| Crystal | Space group | Case | observed | Method | Remark | Result |
|---|---|---|---|---|---|---|
| CaCrMnP2 | I-4m2 | ε_biax = -3% in the (100) plane | - | r2SCAN meta-GGA | doubtful | elastic strain energy 11.73 meV atom⁻¹; average in-plane stress (σxx + σyy)/2 (tensile > 0) -3.768 GPa |
| Au2CrO2 | P-3m1 | (0001)-plane biaxial strain: +1%, cell clamped out of plane | - | HISS | doubtful | mean density of states in a window of roughly ±0.2 eV centred on EF 0.148 states/eV per atom |
| Ca2La4Pb2ON | I4/mmm | on the lattice of Ca2La4Sn2ON | - | HSE06 hybrid DFT | - | mean density of states in a window of roughly ±0.2 eV centred on EF 0.524 states/eV per atom |
| O9Sr3W2 | R-3m | - | - | DFT (PBEsol) | - | bulk modulus B 122 GPa |
| SeSi2TeZr2 | P4mm | ε_biax = +2% in the (110) plane | - | mBEEF | doubtful: it relaxed to a cell whose proportions differ from the given one's by over 8% | mean density of states in a window of roughly ±0.2 eV centred on EF 0.234 states/eV per atom; elastic strain energy 4.373 meV atom⁻¹; average in-plane stress (σxx + σyy)/2 (tensile > 0) 1.660 GPa |
| BaTa2O6 | P4/mmm | - | BaTa2O6 (tetragonal, P4/mbm): band gap 3.8 eV | DD-RSH-CAM | - | computed min. direct gap 4.742 eV |
| BaCdOSe | P6_3mc | ε_biax = -0.75% in the (0001) plane | - | r2SCAN+D4 | without LO-TO splitting | maximum zone-center phonon frequency (no LO-TO splitting) 518 cm⁻¹ |
| rubidium iodate | R3m | same cell size and shape as KIO3 | - | DFT (PBEsol) | - | static dielectric constant ε0 8.6 |
| Ga4HfW | F-43m | - | - | PET-OMat-S (machine-learned potential) | - | frequency of the lowest Γ-point optical mode (negative values denote imaginary frequencies) -40.40 cm⁻¹ |
| Nb2W5 | R-3m | - | - | PET-OMAD-S (machine-learned potential) | - | C44 96.90 GPa; polycrystalline Poisson's ratio ν (Hill average) 0.332; longitudinal wave velocity of the polycrystalline aggregate 4.825 km/s; transverse wave speed cT in a polycrystalline solid 2.423 km/s; Debye characteristic temperature from elastic data 319.8 K |
| BaIrO6Rh | P312 | - | - | SevenNet-0 (machine-learned potential) | - | Hill-averaged shear modulus GH 21.79 GPa; aggregate Young's modulus Y (VRH) 60.12 GPa; C11 128.2 GPa; C12 91.66 GPa; C13 61.38 GPa; C33 92.03 GPa |
| InMn | P6/mmm | - | - | HSE12 | - | volume per atom 23.2 Å3/atom |
| B5N3P2 | Cm | - | - | PET-OMAD-S (machine-learned potential) | - | volume per atom 9.9 Å3/atom |
| K3SbSe3 | R3m | - | - | SevenNet-0 (machine-learned potential) | without LO-TO splitting | maximum zone-center phonon frequency (no LO-TO splitting) 187 cm⁻¹ |
| TiCr2SiC4 | P3m1 | - | - | optPBE-vdW | - | heat of formation 0.09 eV atom⁻¹ |
| YVS4 | I41/amd | - | - | PET-OMAD-S (machine-learned potential) | - | volume per atom 23.4 Å3/atom |
| AgAl4Cu | P4/mcc | - | - | DFT (PBEsol) | - | mass density 4.868 g/cc; avg. NN distance rNN 2.546 Å; length of lattice vector a 6.121 Å; length of lattice vector c 5.086 Å; average Ag-site bond length (10 nearest neighbors) 2.702 Å |
| Ni3Pt | R-3m | sheared by +1.5% between the [1-100] and [0001] axes | - | r2SCAN meta-GGA | without LO-TO splitting | maximum zone-center phonon frequency (no LO-TO splitting) 265 cm⁻¹ |
| ordered Mg0.5Zn0.5O | R3m | -1.5% axial strain in the [11-20] direction | - | r2SCAN meta-GGA | - | mean transverse normal strain 0.503 % |
| Rh3PtAl4 | Pmmm | at 3 GPa | - | MACE-MPA-0 (machine-learned potential) | - | frequency of the lowest Γ-point optical mode (negative values denote imaginary frequencies) 83.07 cm⁻¹ |
| CdGaPt2 | P4/mmm | - | - | DFT (PBEsol) | - | direction-averaged ρλ 12.75 10⁻¹⁶ Ω m²; in-plane ρλ product 14.62 10⁻¹⁶ Ω m²; out-of-plane (c-axis) ρλ product 10.15 10⁻¹⁶ Ω m²; polycrystalline Poisson's ratio ν (Hill average) 0.382; longitudinal wave velocity of the polycrystalline aggregate 3.964 km/s; transverse wave speed cT in a polycrystalline solid 1.733 km/s |
| Al2InP2Sb | I-4m2 | - | - | DFT (PBEsol) | - | frequency of the lowest Γ-point optical mode (negative values denote imaginary frequencies) 66.26 cm⁻¹ |
| GeSc2Te4 | R3m | - | - | r2SCAN+rVV10 | - | frequency of the lowest Γ-point optical mode (negative values denote imaginary frequencies) 29.19 cm⁻¹ |
| Ta3W2 | C2/m | same cell size and shape as Nb2Ta3 | - | SevenNet-0 (machine-learned potential) | - | frequency of the lowest Γ-point optical mode (negative values denote imaginary frequencies) 50.01 cm⁻¹ |
| Al3AsP2 | Imm2 | ε_biax = -1.6% in the (001) plane | - | PET-OMAD-S (machine-learned potential) | - | mean κ_lat (T = 300 K) 39.38 W/(m K); directionally averaged lattice thermal conductivity at 300 K without isotope scattering 39.38 W/(m K) |
| BaCaNiO6Sb | F-43m | - | - | DFT (PBEsol) | doubtful: the average over energy may be far from the value at the Fermi level itself, and can even change the other way | mean density of states in a window of roughly ±0.4 eV centred on EF 0.254 states/eV per atom |
| CsGeRbS4Th | P2/m | - | - | HSE06 hybrid DFT | - | volume per atom 29.3 Å3/atom |
| Al3AsIn4P6 | R3m | - | - | SCAN+rVV10 | - | heat of formation -0.45 eV atom⁻¹ |
| NiCuGa | Amm2 | - | - | OFR2 | - | heat of formation -0.16 eV atom⁻¹ |
| ordered MnIn0.5Al0.5 | P4/mmm | - | - | r2SCAN meta-GGA | - | magnetic moment per atom 1.72 μ_B/atom |
| AgSe3SrY | Cmcm | - | - | DFT (PBEsol) | - | computed energy band gap 1.26 eV |
| CeO4Sn | P4/mmm | ε_biax = -4.5% in the (001) plane | - | WC | - | computed energy band gap 0.98 eV |